Computed values

rev-vdW-DF2 predicts that the reaction BCl* + H* → HCl* + B* on Rh(111) has a B-Cl separation at the saddle point for the dissociating bond of 2.18 Å, a Cl-H bond length in the transition state (forming bond) of 1.39 Å, a magnitude of the imaginary vibrational wavenumber at the saddle point, slab kept rigid of 187 1/cm, a net QTAIM charge on the adsorbate in the transition state of 0.43 e and a zero-point energy correction to the forward activation energy of -0.04 eV.
rev-vdW-DF2 predicts that the reaction BCl* → B* + Cl* on Cu(111) has a B-Cl separation at the saddle point for the dissociating bond of 2.51 Å, a magnitude of the imaginary vibrational wavenumber at the saddle point, slab kept rigid of 145 1/cm, a net QTAIM charge on the adsorbate in the transition state of -0.45 e and a zero-point energy correction to the forward activation energy of -0.03 eV.